Simulation summary

At the PBE0-D3(BJ)//ωB97X-D3(BJ) level, the gas-phase dissociative ionization e⁻ + EtCHO → CH2CHO + CH3⁺ + 2 e⁻ (parent molecule: propanal) shows a thermodynamic threshold (T = 0 K) of 13.43 eV.